Calculated properties

H at the Σ5 symmetric tilt GB in bcc Mo with boundary plane (310) and tilt axis [001], 1.27 at/nm² of solute
functional: RPBE
remark: the same calculation in r2SCAN missed its lab check
segregation energy at the most stable site, relative to the most stable site in bulk Mo (negative = bound): -0.74 eV